First-principles data

ωB97X-D3(BJ) predicts that the product complex of the gas-phase protolysis Rh(Me-amd)(CO)2 + N2H4 → Rh(NH2NH)(CO)2 + HMe-amd (singlet; HMe-amd: N,N'-dimethylacetamidine, Me-amd: N,N'-dimethylacetamidinate) has a length of the Rh–N bond that is cleaved in the reaction of 2.14 Å, a Rh-N MBO (bond broken on reaction) of 0.31, a length of the H–N bond that is cleaved in the reaction of 1.73 Å, a H-N MBO (bond broken on reaction) of 0.17, a Rh–N distance (bond formed in the reaction) of 2.04 Å and a Mayer bond index of the Rh-N bond that the reaction creates of 0.63.